Q: What does GGA-PBE give for orthorhombic GaO4V (Cmmm)?
A: The harmonic average of the effective mass of holes over crystal directions is 1.888 m₀, the G_VRH is 90.53 GPa, the Young's modulus (Voigt–Reuss–Hill average) is 231.8 GPa, the Poisson's ratio from the Hill-averaged bulk and shear moduli is 0.280 and the longitudinal wave speed cL in a polycrystal is 7.705 km/s.

Task: estimate the GGA-PBE result for rhombohedral F6LiP (R-3) ((0001) in-plane biaxial strain of +3%, no out-of-plane cell relaxation) (remark: doubtful).
Answer: harmonic average of the effective mass of holes over crystal directions 5.620 m₀

Task: estimate the GGA-PBE result for orthorhombic MgMnTe2 (Pmn21) (remark: not the ground state).
Answer: harmonic average of the effective mass of holes over crystal directions 0.339 m₀ and highest spin magnetic moment among all atomic sites 4.338 Bohr magnetons

Q: What does GGA-PBE give for trigonal ordered Sn0.2Si0.8C (P3m1)?
A: The harmonic average of the effective mass of holes over crystal directions is 0.609 m₀.

Task: estimate the GGA-PBE result for MgZnO2 (Cm) (+4.5% uniaxial strain along [010], other dimensions held).
Answer: harmonic average of the effective mass of holes over crystal directions 1.118 m₀, E(ε) − E(0) 14.55 meV atom⁻¹ and uniaxial stress (tension positive) 8.475 GPa

Task: estimate the GGA-PBE result for tetragonal Al2O6SrZr (I-42m).
Answer: harmonic average of the effective mass of holes over crystal directions 0.997 m₀

Task: estimate the GGA-PBEsol result for rhombohedral Cd2O6SnTi (R3) ((0001) in-plane biaxial strain of +1%) (remark: doubtful).
Answer: harmonic average of the effective mass of holes over crystal directions 1.362 m₀

Q: What does GGA-PBEsol give for rutile F2Ni (P42/mnm) (remark: doubtful)?
A: The harmonic average of the effective mass of holes over crystal directions is 6.527 m₀.